First-principles data

Formula	Case	Theory	Remark	Solution energy at the easiest hop's saddle against bulk Ru [eV]
an extra Ru atom in amorphous Ru70Ta30	relaxed from the largest voids, mean over sites	r²SCAN	not checked against measurements; a learned potential made the glass; other atoms move most in some hops	1.91